Calculated properties

Formula & Symmetry & System & Theory & Nearest-neighbour Cd–N distance, charge state +1 [Å] & off-center displacement of Cd (charge state +1) [Å] & Nearest-neighbour Cd–Si distance, charge state 0 [Å] & off-center displacement of Cd (charge state 0) [Å] & Nearest-neighbour Cd–N distance, charge state -2 [Å] & off-center displacement of Cd (charge state -2) [Å] \\
\hline
silicon carbodiimide nitride & Aea2, no. 41 & carbon-site cadmium (CdC) & HSE06 & 2.33 & 1.23 & 2.67 & 0.42 & 2.00 & 0.86 \\